Computed values

We ran RPBE on Sb at the Σ9 (114)[1-10] symmetric tilt grain boundary in bcc Mo (one solute atom per 0.84 nm²) (remark: the same calculation in r2SCAN missed its lab check) and found that its segregation energy from a substitutional site in bulk Mo (negative if bound) (most stable site) is -1.10 eV.